Computed values

formula  space group  case  functional  remark  result
tetragonal ZrTi₄Co  P4/mmm  substitutional tungsten on the zirconium site, on 1 of 4 sublattice sites  r²SCAN  -  mean density of states in a window of roughly ±0.4 eV centred on E_F 1.064 states/eV per atom; spin polarization near the Fermi level 2.87 %; total spin moment per cell 1.823 μ_B; max. atomic spin moment m_s 1.211 μ_B
Ba3Ga4Si2  C2/m  -  PET-OMat-S (machine-learned potential)  -  formation energy per atom -0.45 eV atom⁻¹
Ni2B  I4/mcm  In substituting for B, 1 in 8  LDA  doubtful: it includes the strain energy of another functional's geometry  ΔE_sub 4.12 eV
hexagonal Hf₆PtP₂  P6̄2m  -  MACE-MPA-0 (machine-learned potential)  without LO-TO splitting  highest optical phonon frequency at Γ 217 1/cm
orthorhombic TiWPt₂Al₄  Pmm2  substitutional indium on the aluminum site (site 2 of 4), on 1 of 16 sublattice sites  r²SCAN  -  a-axis lattice constant 3.887 angstrom; b-axis lattice constant 4.031 angstrom; lattice parameter c 7.848 angstrom; mean dopant–neighbour distance over the 12 closest atoms 2.835 angstrom; ΔV_atom/V_atom 1.422 %
Zr4Ta4Rh  I4/mmm  -  r²SCAN  -  mean density of states in a window of roughly ±0.4 eV centred on E_F 1.216 states/eV per atom; energy relative to the composition-weighted average of Zr₈Rh and Ta₈Rh in their I4/mmm forms 189.3 meV per atom
tetragonal CaTi₂Ir₂  I4/mmm  (100) surface plane, 8.4 Å thick  TASK  -  mean density of states in a window of roughly ±0.2 eV centred on E_F 0.804 states/eV per atom
tetragonal BaCaPb  P4/nmm  -  MACE-MPA-0+D3(BJ) (machine-learned potential)  -  volume 38.3 Å³ per atom
Zr6FeSb2  P-62m  -  OFR2  -  mean density of states in a window of roughly ±0.4 eV centred on E_F 0.945 states/eV per atom
tetragonal BaMg₂Bi₂  I4/mmm  (101) surface plane, 4.4 Å thick  AM05  -  ionization energy 3.52 eV
monoclinic HfTiGe₂O₈  Pm  substitutional nitrogen on the oxygen site (site 7 of 8), on 1 of 32 sublattice sites  GGA-PBEsol  -  ΔE_sub 4.54 eV
orthorhombic KAuSe  Cmcm  substitutional mercury on the gold site, on 1 of 8 sublattice sites  optB88-vdW  doubtful: it includes the strain energy of another functional's geometry  ΔE_sub 1.00 eV